Computed values

With r²SCAN+D3(BJ), we obtain for AgCu₃Cl₄ [#215] (remark: doubtful: it includes the strain energy of another functional's geometry) a ΔEf of -0.53 eV atom⁻¹. Calculations on the point defect Cl_S in CoSbS (cobalt antimony sulfide) [#198] (1 out of 16) with r²SCAN yield an energy of substitution of 1.03 eV. Calculations on KRbCl₂ [#123] with DFT-LDA yield an average volume per atom of 30.2 Å3/atom. Calculations on a (112̄0)-oriented surface of SrSi₂ (strontium disilicide) [#166] (5.8 Å slab) with r²SCAN+D3(BJ) yield an EA of 1.90 eV. With PBE+D3(BJ), we obtain for claudetite (arsenic trioxide) a theoretical electronic band gap of 3.73 eV. Experimentally, As2O3 (P21/c) has a band gap of 4.0 eV (monoclinic). Calculations on the point defect Lu_Ta[0] (site 1 of 2) in Ta₂ScLuO₈ [#3] (24 atoms/cell) with GGA-PBEsol yield an average outward displacement of the defect's nearest neighbors of 0.154 Å and a largest atomic shift in the host crystal of 0.233 Å. With GGA-PBEsol, we obtain for Na3P2NO6 [Imm2] (remark: doubtful) a directionally averaged hole effective mass (harmonic mean) of 6.557 m₀. Calculations on the (100) surface of Zn5S2Se2Te [Imm2] (6.0 Å film) with HSE03 yield a theoretical electronic band gap of 2.07 eV. With r²SCAN+rVV10, we obtain for a 2D slab of BiSnSbTe₄ [#160] (layer count 2) a theoretical electronic band gap of 0.56 eV. With PET-OMat-S (machine-learned potential), we obtain for WGeSi [I4mm] a Voigt–Reuss–Hill shear modulus of 139.0 GPa, a Young's modulus (Voigt–Reuss–Hill average) of 335.1 GPa, a C11 of 328.0 GPa, a C12 of 137.4 GPa, a C13 of 91.40 GPa and a C33 of 410.2 GPa. With GGA-PBE, we obtain for an Ag₃Mg(100) slab [#139] (10.2 Å slab) an E_vac − EF of 3.96 eV. Calculations on a neutral Ge vacancy in rutile GeO2 [P42/mnm] (24-atom cell, O-rich) with PBEsol+D3(BJ) (remark: doubtful: it includes the strain energy of another functional's geometry) yield a ΔEf of 6.70 eV. Calculations on the point defect Hg_Zn[0] (site 1 of 3) in Zn₃HgTe₄ [#156] (32-site supercell, all Δμ = 0 relative to the elemental phases) with GGA-PBE yield a ΔEf of 0.61 eV. With PBE+D3(BJ), we obtain for the point defect Zn_Al in monoclinic GaAlO₃ (doped with 16.7% zinc) a total magnetization of the cell of 1 μ_B and a maximum spin magnetic moment on a single atom of 0.120 μ_B. With optB88-vdW, we obtain for the point defect Zn_Ga in GaBP₂ [#160] (in-plane biaxial strain of +1%, (0001) orientation (pseudocubic {111}), 1-in-7 substitution) a theoretical largest energy gap near the Fermi level of 0.700 eV and a theoretical HOMO-LUMO gap of 0.000 eV. Calculations on BeCd4Se2Te3 [Cm] with rSCAN yield a theoretical minimum direct energy gap of 1.046 eV.